Computed values

* H_i in low-density a-InGaZnO4 (ρ = 4.75 g/cm³), E_F at the CBM, referenced to ½H2: HSE (remark: a learned potential made the glass; not checked against measurements) site-to-site standard deviation of the formation energy in charge state +1 0.24 eV, SD over sites of the formation energy E_f in the -1 charge state (non-hydride configurations excluded at -1) 0.35 eV